[Mg(HPO4)(H2O)5](aq) (octahedral, singlet, ligand bound by 1 phosphoryl O, protonated at phosphoryl O; ligand, in any protonation state: phosphate) was studied in ωB97M-V/SMD//B3LYP-D4 with no outer waters, where its Wiberg bond order from Mg to the ligand's phosphoryl O equals 0.12 and its Wiberg bond order from Mg to water equals 0.09.